{"compound": "W substituting for Ir at the Σ5 (310)[001] symmetric tilt grain boundary in CsCl-type IrAl", "system": "substituting for Ir 1.3 Å from the boundary plane, one solute atom per 0.85 nm²", "method": "r²SCAN", "remark": "not checked against measurements", "segregation energy from a substitutional site in bulk IrAl (negative if bound) [eV]": 0.17}